Computed values

- tetragonal Cd4BeS5 (I-4), In(Cd) defect: DD-RSH-CAM (remark: further charges may be stable) donor level (0/+1) above Ev 3.11 eV, donor ionization energy (0/+1) 0.03 eV
- tetragonal Ag2CdSnS4 (I-42m), V(S) defect: HSE transition level (0/+2) above Ev 0.34 eV, transition level (0/+2) below Ec 0.97 eV
- Zn2SeS (P-4m2), S vacancy: DD-RSH-CAM transition level (0/+2) above Ev 1.87 eV, transition level (0/+2) below Ec 1.51 eV, acceptor ionization energy (-1/0) 2.91 eV, acceptor level (-1/0) below Ec 0.47 eV, double acceptor level (-2/-1) above Ev 3.07 eV, double acceptor level (-2/-1) below Ec 0.31 eV
- HfZrO4 (P-1), interstitial Zr: HSE (remark: further charges may be stable) transition level (+3/+4) above Ev 2.85 eV, transition level (+3/+4) below Ec 2.58 eV, triple donor level (+2/+3) above Ev 3.61 eV, triple donor level (+2/+3) below Ec 1.82 eV, double donor level (+1/+2) above Ev 3.99 eV, double donor level (+1/+2) below Ec 1.44 eV